Task: estimate the HSE06 hybrid DFT result for the (1 0 0) surface plane of Co<sub>3</sub>FeSc<sub>4</sub> [I4/mmm] (4.3 Å film).
Answer: density of states N(E) averaged over approximately E<sub>F</sub> ± 0.2 eV 0.500 states/eV per atom, near-E<sub>F</sub> spin polarization -21.21 % and maximum local spin moment 2.911 Bohr magnetons

Q: What does GGA-PBEsol give for the (10-10) surface plane of Ca<sub>6</sub>NiSb<sub>2</sub> [P-62m] (21.4 Å film)?
A: The density of states N(E) averaged over approximately E<sub>F</sub> ± 0.2 eV is 0.613 states/eV per atom.

Q: What does r2SCAN meta-GGA give for the (100) surface of SrLaCo [Cmcm] (5.9 Å film) (remark: doubtful: a label or description may not fit the structure that was computed)?
A: The density of states N(E) averaged over approximately E<sub>F</sub> ± 0.2 eV is 0.793 states/eV per atom, the near-E<sub>F</sub> spin polarization is 13.26 % and the maximum local spin moment is 1.716 Bohr magnetons.

Q: What does HSE06 hybrid DFT give for a slab model of the (100) surface of BaCaZn (about 14 Å thick (on the ordered crystal's own axes), with Sr for the outermost Ca)?
A: The density of states N(E) averaged over approximately E<sub>F</sub> ± 0.2 eV is 0.806 states/eV per atom.

Q: What does DFT-LDA give for the (1 1 1) surface plane of In<sub>2</sub>NSc<sub>6</sub> [Fm-3m] (10.3 Å film)?
A: The density of states N(E) averaged over approximately E<sub>F</sub> ± 0.2 eV is 1.197 states/eV per atom.

Task: estimate the GGA-PBEsol result for the (1 0 0) surface plane of BiCaMg [I4/mmm] (6.8 Å film) (remark: doubtful).
Answer: density of states N(E) averaged over approximately E<sub>F</sub> ± 0.2 eV 0.458 states/eV per atom

Task: estimate the r²SCAN-L result for the (100) surface of AuCu2SiS4 [I-42m] (13.4 Å film).
Answer: density of states N(E) averaged over approximately E<sub>F</sub> ± 0.2 eV 0.654 states/eV per atom

Q: What does GGA-PBEsol give for the (10-11) surface plane of Co<sub>6</sub>Ru [R-3] (8.3 Å film)?
A: The density of states N(E) averaged over approximately E<sub>F</sub> ± 0.2 eV is 1.443 states/eV per atom, the near-E<sub>F</sub> spin polarization is -29.82 % and the maximum local spin moment is 1.916 Bohr magnetons.